Computed values

Calculations on a Si dangling bond with three N back-bonds plus an added H atom near the interface between Si3N4 and the polar faces of Al0.25Ga0.75N (interface 2 between Al0.25Ga0.75N (N face, (000-1)) and amorphous Si3N4, 5.1 Å into the Si3N4) with HSE06 hybrid DFT (remark: one site in one model; a lower structure may be missing; not checked against measurements) yield a binding energy (positive if bound) relative to interstitial H 5.7 Å into the amorphous Si3N4 (Fermi level at mid-gap of Al0.25Ga0.75N) of 1.27 eV.